Calculated properties

At the r²SCAN level, Hf₄C₂O in C2/m shows a DOS at the Fermi level of 0.34 per eV per atom.
At the r2SCAN+rVV10 level, Cs₂AuHgCl in P4/nmm shows a ⟨V_Bader⟩(Cs) of 39.7 Å³, a ⟨V_Bader⟩(Au) of 37.0 Å³, a ⟨V_Bader⟩(Hg) of 26.9 Å³ and a ⟨V_Bader⟩(Cl) of 39.4 Å³.
According to r²SCAN, neodymium oxytungstate (Nd₂WO₆) in P2₁2₁2₁ has a 44 component of the elastic stiffness tensor in Voigt notation of 51.4 GPa, a 55 component of the elastic stiffness tensor in Voigt notation of 57.2 GPa and a 66 component of the elastic stiffness tensor in Voigt notation of 65.3 GPa.
At the r2SCAN+U level, SrNpTiO₆ in P-31c shows a volume per atom of 15 A^3/atom.
According to r²SCAN, Ti₄MnPt₅ in Pmmm has an on-site magnetic moment m_Mn of 3.97 μ_B.
According to r2SCAN+SOC, NaTi₂V₃O₁₂ in R-3c has a hole-band spin splitting of 0.00 meV, a VB spin-splitting coefficient α of 0.00 eV Å, a conduction band spin-splitting energy of 0.00 meV and a linear spin-splitting coefficient of the conduction band of 0.00 eV Å.
According to r²SCAN, TiCo₆Sn₆ in P6/mmm has a Sn 5p electron count per atom (filled states) of 2.9 and an occupied Sn 5p band centre relative to EF of -4.08 eV.
At the r²SCAN level, V3FeN in Cmcm shows a Vzz(Fe) of -3.41 ×10²¹ V/m², a Fe-site field-gradient asymmetry parameter of 0.30, a Vzz(N) of -0.61 ×10²¹ V/m², a N-site field-gradient asymmetry parameter of 0.14, a magnitude of e²qQ/h at the N site of 0.303 MHz and a highest NQR transition frequency for N of 0.238 MHz.
At the r²SCAN level, CaRuGa₅ in P4/mmm shows a wavelength at the reflectance minimum of 490 nm and a reflectance at the local minimum of the reflection spectrum of 56 %.
According to r²SCAN, Sc₂Ni₃PtGa₂ in P3m1 has a DOS at the Fermi level of 0.68 per eV per atom.
According to r2SCAN+SOC, MnTaTe₄ in P-3m1 has a MAE/V of -0.40 MJ/m³, a magnetocrystalline anisotropy energy of -0.41 meV per magnetic atom and a spin magnetization of 0.24 T.
At the r²SCAN level, Pb5MgTi2Nb2O15 in Cm shows a mean Bader charge on lead atoms of 1.43 e, a mean Bader charge on magnesium atoms of 1.77 e, a mean Bader charge on titanium atoms of 2.31 e, a mean Bader charge on niobium atoms of 2.81 e and a mean Bader charge on oxygen atoms of -1.28 e.